ScZrGa2Ge2 (Amm2), (010)-oriented surface, 9.7 Å thin film; PET-OMAD-S (machine-learned potential); surface energy: 1.34 J/m²
IrCuAl3 (P3m1), (11-20) surface, 6.3 Å film; SevenNet-l3i5 (machine-learned potential); surface energy: 1.38 J/m²
Re2SiGe (P21), (100) surface, 4.8 Å film; PET-OMAD-S (machine-learned potential); surface energy: 1.82 J/m²
MoReS2Te2 (Imm2), (110) surface, 10.0 Å film; PBEsol; surface energy: 0.59 J/m²
RhCo2 (P-3m1), (10-10) surface, 4.5 Å film; SevenNet-0 (machine-learned potential); surface energy: 2.17 J/m²
ThPd2Si2 (I4/mmm), (100) surface, 8.4 Å film; LDA; surface energy: 1.93 J/m²
MgAg2 (Immm), (001)-oriented surface, 13.3 Å thin film; PET-OMAD-S (machine-learned potential); surface energy: 1.25 J/m²
CrTaO4 (Pmn21), (100) surface, 9.1 Å film; r2SCAN+rVV10 (remark: doubtful: it includes the strain energy of another functional's geometry); surface energy: 1.66 J/m²
Pt2Sn3 (P63/mmc), (0001) surface, 6.5 Å film; PBEsol; surface energy: 0.88 J/m²
BaHfN2 (R3m), (11-20)-oriented surface, 9.1 Å thin film; optB88-vdW; surface energy: 0.95 J/m²
orthorhombic lanthanum orthotantalate, (010)-oriented surface, 22.0 Å thin film; CHGNet 0.3.0 (machine-learned potential); surface energy: 0.61 J/m²
ordered Mg0.5Cd0.5S (P3m1), (11-20)-oriented surface, 10.2 Å thin film; PBE+D3 (remark: doubtful: it includes the strain energy of another functional's geometry); surface energy: 0.61 J/m²
InGa2Sb3 (I-4m2), (100)-oriented surface, 4.4 Å thin film; PBEsol; surface energy: 0.43 J/m²
ordered Cd0.5Hg0.5S (R3m), (11-20)-oriented surface, 8.4 Å thin film; Stillinger-Weber (force field); surface energy: 0.79 J/m²
MnNiTe2 (P-3m1), (10-10)-oriented surface, 14.1 Å thin film; PBE; surface energy: 0.39 J/m²
AgSe (F-43m), (110)-oriented surface, 6.3 Å thin film; revPBE+D3(BJ) (remark: doubtful: it includes the strain energy of another functional's geometry); surface energy: 0.63 J/m²
calcium metavanadate (C2/m), (110)-oriented surface, 10.3 Å thin film; PBE (remark: doubtful: it includes the strain energy of another functional's geometry); surface energy: 0.44 J/m²
thortveitite-type indium digermanate (C2/m), (110)-oriented surface, 15.9 Å thin film; PBEsol (remark: doubtful: it includes the strain energy of another functional's geometry); surface energy: 1.05 J/m²
Cs2RbI3 (I4/mmm), (110)-oriented surface, 3.8 Å thin film; PET-MAD-S 1.6 (machine-learned potential); surface energy: 0.10 J/m²
Ba2LaTaO6 (C2/m), (010)-oriented surface, 9.2 Å thin film; PBEsol (remark: doubtful: it includes the strain energy of another functional's geometry); surface energy: 1.29 J/m²
TiSiC2 (P6_3mc), (10-10)-oriented surface, 8.4 Å thin film; PBE; surface energy: 1.87 J/m²
chalcopyrite MgSiN2 (I-42d), (110) surface, 8.2 Å film; PET-OMat-S+D3(BJ) (machine-learned potential); surface energy: 2.53 J/m²
nickel disilicide (Fm-3m), (110)-oriented surface, 5.8 Å thin film; PBE; surface energy: 1.25 J/m²
C16 Zr2Fe, (101)-oriented surface, 6.3 Å thin film; LDA (remark: doubtful: it includes the strain energy of another functional's geometry); surface energy: 2.10 J/m²